## CoGa2Se4 [I-4]
r2SCAN meta-GGA results
mean Bader effective charge QB of Co: 0.81 e
mean Bader effective charge QB of Ga: 1.06 e
mean Bader effective charge QB of Se: -0.73 e

## Ca3La3YS8 [R-3m]
r²SCAN+rVV10 results
average QTAIM atomic volume of Ca: 13.5 Å^3
average QTAIM atomic volume of La: 22.0 Å^3
average QTAIM atomic volume of Y: 14.4 Å^3
average QTAIM atomic volume of S: 32.2 Å^3

## BaAu12Ga6 [R-3m]
r2SCAN meta-GGA results
reflectance at a wavelength of 450 nm: 66 %
reflectance at a wavelength of 550 nm: 72 %
reflectance at a wavelength of 633 nm: 75 %
reflectance at a wavelength of 650 nm: 75 %

## Ca2RuSbO6 [P21/c]
r2SCAN meta-GGA results
number of electrons in occupied 2p states per O atom: 5.1
VBM-referenced center of mass of the occupied O 2p partial DOS: -4.31 eV

## Ca2Fe2O5 [Ima2]
HSE06 hybrid DFT results
calculated band gap: 3.22 eV

## AuPSe4 [P-1]
r²SCAN+rVV10 shifted to the HSE06 gap results
calculated E_onset − Eg: 0.26 eV
direct absorption edge (α = 10 μm⁻¹): 2.28 eV
589 nm absorption coefficient due to k-conserving transitions: 7.4 per μm
ideal PCE at 0.5 μm absorber thickness (direct transitions only): 20.8 %

## Ca3PtGe3 [C2/m]
r2SCAN meta-GGA results
mean imaginary dielectric constant ε₂ due to interband transitions at wavelengths of 800 to 2500 nm: 14

## GaC4N2H4Cl3 [C2/c]
r²SCAN+rVV10 results
conduction-band effective mass: 4.70 m_e